DFT results

Task: estimate the DFT (r2SCAN) result for cleavage along a (001) plane doped with Ni at Mo sites in moly disilicide (space group #139) (C11b structure, Ni sheet of 2.44 nm⁻² or 1 per 4 primitive surface cells, uncharged cell, fracture plane between atomic layers spaced 1.33 Å, Si outermost on each face, relaxed cleaved surface carrying the Ni).
Answer: Bader charge on Ni -0.53 e, nearest Ni–Si separation 2.246 Å and height of nickel relative to the outermost substrate atom -1.58 Å

Task: estimate the DFT (r2SCAN) result for Ni diffusing interstitially in iridium monosilicide (space group #62) (lattice constants ordered as b < a < c).
Answer: QTAIM charge of Ni in the ground-state configuration -0.62 e, m_Ni, lowest-energy state 0 μB, defect relaxation volume in the ground state 9.8 Å³, shortest Ni-Si distance in the lowest-energy state 2.16 Å and shortest Ni-Ir distance in the lowest-energy state 2.54 Å